Calculated properties

DFT (PBEsol) predicts that rock salt CdS (space group Fm3̄m, cubic) has a K0 of 84 GPa. Experiment gives CdS (hexagonal, P63mc) a bulk modulus of 59 GPa (293 K, polycrystal average from single-crystal data).
CHGNet 0.3.0 (machine-learned potential) predicts that Al2BAs3 (space group P3m1) (on the lattice of Ga2BAs3) has a K0 of 68 GPa.